Calculated properties

r2SCAN+rVV10 gives Sc4Sb3Te [Cmmm] a bulk modulus of 72 GPa.

r2SCAN+rVV10 predicts that CdBe3Se4 [P21] has a density of 4.88 g/cm³ and a cohesive energy of 3.84 eV/atom.

r2SCAN+rVV10 gives Rb2Hg2PdI8 (rubidium mercury palladium iodide) [C2/m, no. 12] a shear modulus of 6 GPa and a Young's modulus of 16 GPa.

r²SCAN gives Gd15BiO24 (gadolinium bismuth oxide) [R3, no. 146] a volume of 16 Å³ per atom.

r²SCAN gives ScTa4Ge3 (scandium tantalum germanide) [I4/mcm, no. 140] a bulk modulus of 183 GPa.

r²SCAN gives Ta2AuB (tantalum gold boride) [Cmcm, no. 63] a formation energy of -0.4 eV per atom.

the study of a defect (r2SCAN+rVV10, against HSE06's band edges) gives zirconium incorporated on the aluminum sublattice (ZrAl) in ordered In0.5Al0.5N [Pmc2_1, no. 26] a defect's formation energy in mid-gap, under the growth that favours it of 0.05 eV.

r2SCAN+rVV10 gives PtTiS4 (platinum titanium sulfide) [P-3m1, no. 164] a volume of 19 Å³ per atom.

r²SCAN predicts that ZrPt12 [I4/mmm] has a volume of 17 Å³ per atom.

r²SCAN predicts that Ba2PdO3 (barium palladium oxide) [Immm, no. 71] has a magnetic moment of 0.0 μB per atom.

r²SCAN gives the (0 0 1) surface of SrBa2Ge2O7 [I4/mmm, no. 139] a semilocal ionisation energy of 3.01 eV and a semilocal electron affinity of 0.87 eV.

the Bethe-Salpeter equation (on r2SCAN's bands) predicts that K2SbOF5 [P3_1, no. 144] (gap: HSE06) has a binding energy of the lowest singlet exciton by the Bethe-Salpeter equation of 2.465 eV, a height of the first bright exciton above the lowest singlet of 0.000 meV, a separation of the lowest singlet from the first that isn't dark of 0.000 meV, a total oscillator strength of the first bright exciton of 0.10 per nm³, a best-polarised oscillator strength of the first bright exciton of 0.3 per nm³ and a height of the lowest singlet exciton above the lowest triplet of 450.7 meV.

r2SCAN+rVV10 predicts that GeSeS [I212121] has a mean surface energy of the equilibrium shape of 0.54 J/m², a share of the equilibrium shape on its main form of face of 53 %, a flatness of the equilibrium shape of 1.09, an elongation of the equilibrium shape of 1.03, a sphericity of the equilibrium shape of 0.93 and a formation energy of a 5 nm particle of -0.237 eV per atom.

r²SCAN gives La3TaO7 (lanthanum tantalum oxide) [Pnma, no. 62] a hole self-trapping energy of 0.64 eV and a depth of the self-trapped hole's level of 1.97 eV.

r2SCAN+rVV10 gives the (1 0 0) surface of Tl3NdSe3 (thallium neodymium selenide) [P2_1/m, no. 11] a surface energy of 0.2 J/m².

HSE gives Al2Hg3Mg2Li2S9 [P1, no. 1] a theoretical band gap of 3.0 eV.

PET-MAD corrected by r2SCAN+U, by classical dynamics predicts that RbLaF4 (rubidium lanthanum fluoride) [R-3m, no. 166] (element: F, temperature: 800, vacancies: 0) has a log10 of F's tracer diffusion coefficient (or its upper limit) at 800 K in the perfect crystal, in dynamics under a potential corrected by DFT of -6.58 cm²/s and a log ionic conductivity of F (or its upper limit) at 800 K in the perfect crystal of -1.36 log₁₀ of S/cm.

r²SCAN gives Ba4Zn2O [P4/mmm] a density of 5.19 g/cm³, an energy above competing phases of 80 meV/atom, a cohesive energy of 2.82 eV/atom and a states at Fermi level of 0.56 per eV per atom.

r²SCAN predicts that NdRuHgSi (neodymium ruthenium mercury silicide) [P4/nmm, no. 129] (remark: 4f levels left out) has a theoretical band gap of 0.0 eV.

r2SCAN+rVV10 predicts that the (0 0 1) surface of Ti9K4Sb6Te6 [Pm, no. 6] has a surface energy of 0.4 J/m².

r2SCAN+rVV10 predicts that CsB3H [I4/mmm, no. 139] has a density of 3.75 g/cm³, an energy above competing phases of -118 meV/atom and a cohesive energy of 4.70 eV/atom.

r²SCAN predicts that AgSc15O40Se8 [P1, no. 1] has a volume of 13 Å³ per atom.

r²SCAN predicts that Z-phase NbCrN has a shear modulus of 164 GPa and a Young's modulus of 397 GPa.

r²SCAN gives Sn2In4MgTe5I4 [P3m1, no. 156] a volume of 38 Å³ per atom.